Computed values

low-density a-InGaZnO$_{4}$ (ρ = 5.53 g/cm³), O atom (bonded to 1 In, 1 Ga and 2 Zn; 3.42 Å from the defect) at an O vacancy (charge +2; the missing O was bonded to 1 Ga and 3 Zn; nearest metals Ga at 2.3 Å, Zn at 2.6 Å, Zn at 3.1 Å, Zn at 3.5 Å and Ga at 3.6 Å) by LAK on r²SCAN geometries (remark: such values missed their lab check; a learned potential made the glass; the sign means little, as η is near 1) -> ¹⁷O NMR quadrupolar coupling parameter C_Q -2.15 MHz